{"compound": "gas-phase reaction MoOF4 + HOSiH2OSiH2OH → Mo(OSiH2OSiH2OH)(OH)F4", "system": "second reactant: a molecular model of a pair of neighbouring silanols; surface modeled: silica", "method": "PBE0-D3(BJ)//ωB97X-D3(BJ) (ωB97X-V for some structures)", "remark": "not checked against measurements; a proton relay through the neighboring OH wasn't searched, and can be far lower", "activation enthalpy at 298 K relative to the separated reactants on the singlet surface [kJ/mol]": 73.4}
{"compound": "Be-doped rock-salt MgO (1 Be replacing Mg in 16 formula units)", "system": "(001) film at -1% biaxial strain, space group Cm, pseudocubic axes a ≤ b, single domain at 0 K and fixed strain", "method": "r2SCAN+rVV10 with PBEsol's Born charges and ε∞", "remark": "this method missed its lab check; r2SCAN+rVV10 misses the rise in permittivity seen in real (Be,Mg)O films", "lowest principal static dielectric constant": 8.96, "intermediate principal static dielectric constant": 9.45, "static relative permittivity εr (maximum principal value)": 10.8}